| Compound | Symmetry | System | Theory | Remark | top zone-centre optical mode [cm^-1] |
|---|---|---|---|---|---|
| Al4GeO8 | C2/m | +1% uniaxial strain along [100] | r2SCAN meta-GGA | without LO-TO splitting | 910 |
| Pb2Cd2SSe2Te | Amm2, #38 | - | PET-OMat-S (machine-learned potential) | without LO-TO splitting | 215 |
| cubic antiperovskite Ca3GeO | - | - | HSE06 hybrid DFT | without LO-TO splitting | 336 |
| Mo2W2NbC5 | P3m1, #156 | - | DFT (PBEsol) | without LO-TO splitting | 730 |